Simulation summary

When rhombohedral Sb is calculated with PBEsol (remark: doubtful), the DOS within ~0.2 eV of EF is 0.082 states/eV per atom, the intraband plasma frequency ωp (isotropic average) is 2.505 eV, the ab-plane unscreened plasma frequency is 2.728 eV and the in-plane ρ0 × λ (⊥ c) is 62.94 10⁻¹⁶ Ω m². We ran MS2 on B2 RuAl (Pm-3m) (at 12 GPa) and found that its DOS within ~0.2 eV of EF is 0.720 states/eV per atom and its mean Fermi speed is 5.970 10⁵ m/s. When cubic Ni3InN (Pm-3m, No. 221) (in the Ni3CdN lattice) is calculated with PBE, the DOS within ~0.2 eV of EF is 0.345 states/eV per atom and the maximum spin magnetic moment on a single atom is 0.000 μB. We ran RPBE on purple plague (AuAl2) (Fm-3m) (at 7.5 GPa) and found that its DOS within ~0.2 eV of EF is 0.295 states/eV per atom, its mean Fermi speed is 10.93 10⁵ m/s, its intraband plasma frequency ωp (isotropic average) is 7.734 eV and its ρ × λ (directional average) is 9.819 10⁻¹⁶ Ω m². When tetragonal ZrTiN (P4/nmm, No. 129) is calculated with PBEsol, the DOS within ~0.2 eV of EF is 0.809 states/eV per atom, the intraband plasma frequency ωp (isotropic average) is 4.759 eV, the ab-plane unscreened plasma frequency is 4.808 eV, the c-axis Drude plasma frequency is 4.661 eV, the ρ × λ (directional average) is 8.896 10⁻¹⁶ Ω m² and the in-plane ρ0 × λ (⊥ c) is 8.685 10⁻¹⁶ Ω m². When rhombohedral PtRh (R-3m, No. 166) is calculated with r²SCAN+rVV10, the DOS within ~0.2 eV of EF is 1.634 states/eV per atom and the mean Fermi speed is 4.395 10⁵ m/s. We ran r2SCAN on α-Hf (+2% biaxial strain parallel to (0001)) and found that its DOS within ~0.2 eV of EF is 0.659 states/eV per atom, its mean Fermi speed is 4.793 10⁵ m/s, its intraband plasma frequency ωp (isotropic average) is 4.329 eV, its ab-plane unscreened plasma frequency is 4.341 eV, its c-axis Drude plasma frequency is 4.303 eV and its ρ × λ (directional average) is 13.94 10⁻¹⁶ Ω m². We ran LDA on rock-salt HfC (Fm-3m, No. 225) and found that its DOS within ~0.2 eV of EF is 0.144 states/eV per atom, its intraband plasma frequency ωp (isotropic average) is 3.474 eV and its ρ × λ (directional average) is 28.21 10⁻¹⁶ Ω m². We ran PBE on kotulskite (PdTe) and found that its DOS within ~0.2 eV of EF is 0.524 states/eV per atom and its mean Fermi speed is 5.635 10⁵ m/s. We ran WC on B2 MgAg (Pm-3m, No. 221) and found that its DOS within ~0.2 eV of EF is 0.280 states/eV per atom, its mean Fermi speed is 12.71 10⁵ m/s, its intraband plasma frequency ωp (isotropic average) is 8.509 eV and its ρ × λ (directional average) is 9.120 10⁻¹⁶ Ω m². We ran PBEsol on trigonal TaSiC2 (P3m1, No. 156) and found that its DOS within ~0.2 eV of EF is 0.486 states/eV per atom, its mean Fermi speed is 3.339 10⁵ m/s, its G_VRH is 100.3 GPa, its VRH-averaged elastic modulus E is 259.2 GPa, its elastic constant C11 is 378.1 GPa and its elastic constant C12 is 125.8 GPa. We ran LDA on rock-salt ScSb ((110) biaxial strain, ε∥ = +1%, ε⊥ = 0) and found that its DOS within ~0.2 eV of EF is 0.186 states/eV per atom and its mean Fermi speed is 6.638 10⁵ m/s. When tetragonal NiPtAl (I4mm, No. 107) is calculated with r2SCAN, the DOS within ~0.2 eV of EF is 0.421 states/eV per atom, the mean Fermi speed is 5.484 10⁵ m/s, the intraband plasma frequency ωp (isotropic average) is 5.854 eV, the ab-plane unscreened plasma frequency is 5.782 eV, the c-axis Drude plasma frequency is 5.995 eV and the ρ × λ (directional average) is 9.639 10⁻¹⁶ Ω m². We ran LDA on tetragonal ZrCu (P4/nmm, No. 129) and found that its DOS within ~0.2 eV of EF is 0.576 states/eV per atom and its mean Fermi speed is 5.063 10⁵ m/s. We ran PBEsol+D3(BJ) on blue gold (AuIn2) (+1% uniaxial strain parallel to [110]) and found that its DOS within ~0.2 eV of EF is 0.348 states/eV per atom and its mean Fermi speed is 11.42 10⁵ m/s. We ran PBE on L12 Pt3Ag (Pm-3m, No. 221) (remark: doubtful) and found that its DOS within ~0.2 eV of EF is 0.960 states/eV per atom. We ran PBE on rock-salt SnAs (Fm-3m, No. 225) (ε = +2% along [001], all other strain components zero) and found that its DOS within ~0.2 eV of EF is 0.340 states/eV per atom, its mean Fermi speed is 14.07 10⁵ m/s, its elastic strain energy is 4.071 meV per atom and its uniaxial stress (+ tensile, − compressive) is 2.558 GPa. When hexagonal LaZn5 (P6/mmm, No. 191) is calculated with PBEsol, the DOS within ~0.2 eV of EF is 0.388 states/eV per atom, the intraband plasma frequency ωp (isotropic average) is 4.152 eV, the ab-plane unscreened plasma frequency is 3.819 eV, the c-axis Drude plasma frequency is 4.747 eV, the ρ × λ (directional average) is 16.84 10⁻¹⁶ Ω m² and the in-plane ρ0 × λ (⊥ c) is 20.19 10⁻¹⁶ Ω m². We ran WC on tetragonal IrCuIn2 (P4/mmm, No. 123) and found that its DOS within ~0.2 eV of EF is 0.535 states/eV per atom and its mean Fermi speed is 4.371 10⁵ m/s. We ran PBEsol on TiP-type ZrAs (+3.6% biaxial strain parallel to (0001)) and found that its DOS within ~0.2 eV of EF is 0.355 states/eV per atom, its elastic strain energy is 27.74 meV per atom and its mean in-plane stress (negative in compression) is 6.017 GPa. We ran WC on cubic PtCu2Al (Fm-3m, No. 225) and found that its DOS within ~0.2 eV of EF is 0.318 states/eV per atom and its mean Fermi speed is 10.29 10⁵ m/s. We ran LDA on fluorite-type PtSn2 and found that its DOS within ~0.2 eV of EF is 0.352 states/eV per atom and its mean Fermi speed is 8.823 10⁵ m/s. We ran PBEsol on SrZn5 (P6/mmm) (on the lattice of LaZn5) and found that its DOS within ~0.2 eV of EF is 0.384 states/eV per atom. When tetragonal HfNbC2 (P4/mmm, No. 123) (in the TaNbC2 lattice) is calculated with PBE, the DOS within ~0.2 eV of EF is 0.293 states/eV per atom and the mean Fermi speed is 7.121 10⁵ m/s.